With r²SCAN on r²SCAN+rVV10 geometries, we obtain for a surface Ti atom (bonded to 5 O; 1.6 Å below the surface's top heavy atom; one of 3 alike) of fluorinated anatase TiO2(001), with 4.7 terminal F per nm² (remark: the real surface's full reconstruction is left out) a Ti Bader charge (ground state) of 2.29 e and a final-state partial charge on Ti from Bader analysis, including the charge of the core hole of 2.10 e.

Calculations on a surface Ti atom (bonded to 5 N, and to F of the adsorbate; level with the adsorbate-free surface's top heavy atom; one of 4 alike) beside intact adsorbed MoF6 on bare TiN (100) substrate (0.86 nm⁻² coverage) with r²SCAN on r²SCAN+rVV10 geometries yield a Ti Bader charge (ground state) of 1.88 e, a final-state partial charge on Ti from Bader analysis, including the charge of the core hole of 1.52 e and a full span of initial-state Ti 2p3/2 XPS shifts within the set of like atoms (highest − lowest) of 0.38 eV.